HSEsol run on Ag2PdBr6 (space group P-31m) finished: computed E_g = 0.63 eV
HSE run on K2AgBi (space group Cmcm) finished: computed E_g = 1.19 eV
r²SCAN run on Ni2CuZn (space group I-4m2) finished: computed E_g = 0.00 eV
r²SCAN run on SrRhF7 (space group P2_1) finished: computed E_g = 0.34 eV
HSE run on CsTlHfO3 (space group Cmcm) finished: computed E_g = 4.04 eV
an optimally tuned hybrid with spin-orbit coupling run on CsBF4 (space group I41/amd) finished: computed E_g = 13.99 eV
HSE run on NaHF(BF4) (space group P-1) finished: computed E_g = 10.02 eV
GGA-PBE run on Sc3RuC4 (space group Immm) finished: computed E_g = 0.00 eV
r²SCAN run on NbNiAl (space group F-43m) finished: computed E_g = 0.11 eV
r2SCANh run on VReCl6 (space group P-31m) finished: computed E_g = 1.30 eV
r²SCAN run on CmRhAl (space group Pnma) finished: computed E_g = 0.00 eV
GGA-PBEsol run on Sc2Co6Zn11 (space group Cm) finished: computed E_g = 0.00 eV
r²SCAN run on Y2BiO2 (space group I4/mmm) finished: computed E_g = 0.00 eV [lab value: band gap 0 eV (a metal, no gap)]
r2SCAN+U+rVV10 run on CsCrCl3 (cesium trichlorochromate(II)) (space group Cmcm) finished: computed E_g = 1.26 eV
HSE run on NaLi3Mg(CO3)3 (space group Pm) finished: computed E_g = 6.66 eV
r2SCAN+rVV10 run on CoMnS2 (space group I-42d) finished: computed E_g = 0.75 eV